(11-20) SrRhF6 surface in R-3m, No. 166, 7.2 Å film by DFT-PBEsol → electronic density of states near the Fermi level (within about 0.2 eV) 0.917 states/eV per atom, spin polarization ratio near the Fermi energy -97.72 %, largest atomic spin magnetic moment 0.575 Bohr magnetons
Hf2Ge in I4/mcm, Ti substituting for Hf, 1 in 16 by MS2 → electronic density of states near the Fermi level (within about 0.4 eV) 0.453 states/eV per atom
CdHg6ZnSe8 in P-42m, No. 111, neutral mercury-on-selenium antisite defect (next to 3 Hg and 1 Zn), 32-atom cell, from the pure elements by SG4 (remark: doubtful: it includes the strain energy of another functional's geometry) → E_form 1.77 eV
ZnCdAc4O8 in Cmmm, No. 65 by MACE-MPA-0 (machine-learned potential) → heat of formation -2.74 eV per atom
TaNbCo8Al2 in P3m1, No. 156, neutral aluminum vacancy (next to 3 Al, 12 Co and 1 Nb), 36-atom cell, from the pure elements by DFT-PBEsol → E_form 2.79 eV
(11-20) InAl2BAs4 surface in R3m, No. 160, 7.9 Å film by HSE12 (remark: doubtful: it includes the strain energy of another functional's geometry) → surface energy γ 0.47 J/m2
(001) MoCoGe surface in Pnma, No. 62, 3.5 Å film by r2SCAN+rVV10 → electron work function 4.53 eV
Y6GaTe5 in C2/m, neutral Te vacancy (site 2 of 3), 36-atom cell by mBEEF → electronic density of states near the Fermi level (within about 0.4 eV) 0.453 states/eV per atom
Zr3Hf3Ge2P in P-62m, No. 189 by optB86b-vdW → electronic density of states near the Fermi level (within about 0.4 eV) 0.402 states/eV per atom
calcium metagermanate perovskite in Pnma, No. 62 by hybrid DFT (HSE06) (remark: doubtful: it includes the strain energy of another functional's geometry) → heat of formation -2.30 eV per atom [measured: CaGeO3 (triclinic, P-1): formation enthalpy -1285.3 kJ/mol (298 K)]
Ca3Au8Sn3 in P-1, No. 2, neutral calcium vacancy (next to 12 Au and 4 Sn), 28-atom cell, from the pure elements by DFT-PBEsol → E_form 3.10 eV
AuCoS2 in P63/mmc, No. 194 by DFT-PBEsol → calculated direct gap Eg,dir 0.712 eV
Cs2NaBiCl6 in Fm-3m, neutral Cl vacancy, 30-atom cell by DFT (r2SCAN) → cell spin magnetic moment 1 Bohr magnetons, largest atomic spin magnetic moment 0.351 Bohr magnetons
SnGe13 in P1, No. 1, neutral germanium self-interstitial, 28-atom cell by DFT (r2SCAN) → electronic density of states near the Fermi level (within about 0.4 eV) 0.148 states/eV per atom
TaPtTe5 in P21/m, No. 11, neutral tantalum vacancy, 28-atom cell, from the pure elements by rVV10 → E_form 2.65 eV
Pb3Hf2TiO9 in P3m1, No. 156, neutral titanium-on-lead antisite defect (site 1 of 3), 30-atom cell by DFT (r2SCAN) → average displacement of first-nearest-neighbor atoms away from the defect site -0.035 angstrom, maximum change in position of a host atom 0.089 angstrom